Computed values

With PET-OMAD-S (machine-learned potential), we obtain for hexagonal TaMoRu₃Rh₃ (P6̄m2, hexagonal) a volume of 14.0 Å³/atom.

With r2SCAN meta-GGA, we obtain for Ca3W2N6 (I4/mmm) (-2.4% biaxial strain in the (001) plane) a volume of 13.1 Å³/atom.

Calculations on rhombohedral Co₄Sb₄TeSe₃ (R3, rhombohedral) with HSE06 hybrid DFT yield a theoretical band gap of 1.08 eV.

Calculations on orthorhombic In₂SnTeO₈ (Cmmm, orthorhombic) with rev-vdW-DF2 yield a volume of 12.7 Å³/atom.